DFT results

Ce2HfNbN5 (space group Cmc21) / r²SCAN / absolute value of the nuclear quadrupole coupling constant of niobium: 44.6 MHz / highest zero-field quadrupole resonance frequency of the Nb nuclei: 7.30 MHz
Ti4ZnGaN2 (space group P-6m2) / r²SCAN / absolute value of the nuclear quadrupole coupling constant of gallium: 61.6 MHz / highest zero-field quadrupole resonance frequency of the Ga nuclei: 30.8 MHz / electric field gradient Vzz at N: 0.07 ×10²¹ V/m² / (Vxx − Vyy)/Vzz at the N site: 0.00 / absolute value of the nuclear quadrupole coupling constant of nitrogen: 0.035 MHz / highest zero-field quadrupole resonance frequency of the N nuclei: 0.026 MHz
PtCaSr (space group Pnma) / r²SCAN / absolute value of the nuclear quadrupole coupling constant of calcium: 0.766 MHz / highest zero-field quadrupole resonance frequency of the Ca nuclei: 0.156 MHz
Co2CuCl6 (space group C2/c) / r2SCAN+U+rVV10 / absolute value of the nuclear quadrupole coupling constant of cobalt: 25.9 MHz / highest zero-field quadrupole resonance frequency of the Co nuclei: 5.52 MHz
Re2Rb3NCl10 (space group I4/mmm) / r2SCAN+rVV10 / absolute value of the nuclear quadrupole coupling constant of nitrogen: 2.66 MHz / highest zero-field quadrupole resonance frequency of the N nuclei: 1.99 MHz
RhNiCoCr (space group Pmmm) / r²SCAN / absolute value of the nuclear quadrupole coupling constant of cobalt: 19.4 MHz / highest zero-field quadrupole resonance frequency of the Co nuclei: 4.11 MHz / electric field gradient Vzz at Ni: -2.35 ×10²¹ V/m² / (Vxx − Vyy)/Vzz at the Ni site: 0.94 / absolute value of the nuclear quadrupole coupling constant of nickel: 9.22 MHz / highest zero-field quadrupole resonance frequency of the Ni nuclei: 5.24 MHz
SrHBr3 (space group Pna21) / r2SCAN+rVV10 / absolute value of the nuclear quadrupole coupling constant of hydrogen: 0.078 MHz / highest zero-field quadrupole resonance frequency of the H nuclei: 0.058 MHz
ZnAl2S4 (space group P-42m) / r²SCAN / absolute value of the nuclear quadrupole coupling constant of aluminum: 1.23 MHz / highest zero-field quadrupole resonance frequency of the Al nuclei: 0.365 MHz / electric field gradient Vzz at S: -8.12 ×10²¹ V/m² / (Vxx − Vyy)/Vzz at the S site: 0.21 / absolute value of the nuclear quadrupole coupling constant of sulfur: 13.6 MHz / highest zero-field quadrupole resonance frequency of the S nuclei: 6.87 MHz
Ga4Pt3La (space group P4/mmm) / r²SCAN / absolute value of the nuclear quadrupole coupling constant of gallium: 7.45 MHz / highest zero-field quadrupole resonance frequency of the Ga nuclei: 3.85 MHz
PdIr2CoLa6 (space group R3) / r²SCAN / absolute value of the nuclear quadrupole coupling constant of palladium: 106 MHz / highest zero-field quadrupole resonance frequency of the Pd nuclei: 31.7 MHz
Ga2Ni2La (space group I4/mmm) / r²SCAN / absolute value of the nuclear quadrupole coupling constant of nickel: 1.25 MHz / highest zero-field quadrupole resonance frequency of the Ni nuclei: 0.623 MHz / electric field gradient Vzz at Ga: 4.37 ×10²¹ V/m² / (Vxx − Vyy)/Vzz at the Ga site: 0.00 / absolute value of the nuclear quadrupole coupling constant of gallium: 18.1 MHz / highest zero-field quadrupole resonance frequency of the Ga nuclei: 9.03 MHz
Pt3LaB (space group P4mm) / r²SCAN / absolute value of the nuclear quadrupole coupling constant of boron: 0.605 MHz / highest zero-field quadrupole resonance frequency of the B nuclei: 0.303 MHz